Q: What does r2SCAN give for Au10 Hf5 In2 Zn3 in I4/mmm?
A: The bulk modulus is 150 GPa.

Q: What does r²SCAN+rVV10 give for Al1 Sb1 Te1 Zn1 in I212121?
A: The net magnetic moment is 0.00 μB per atom.

Q: What does PET-MAD, by classical dynamics give for As12 Sn10 Sr7 in P2/m (element: Sn, temperature: 800, vacancies: 2) (remark: an upper limit)?
A: The log10 of Sn's tracer diffusion coefficient (or its upper limit) at 800 K with 2% of its sites empty, in dynamics under a universal potential is -8.11 cm²/s.

Task: estimate the HSE06 result for Bi4 Cl3 I1 O12 Te4 in P1.
Answer: volume 21.0 Å³ per atom